Simulation summary

Crystal & Symmetry & System & Theory & Formation enthalpy [eV per atom] \\
\hline
CsVS2 & Immm & no spin & r²SCAN+rVV10 & -1.34 \\
nickel chromium oxide NiCrO$_{4}$ & Cmcm & - & GGA-PBE & -1.45 \\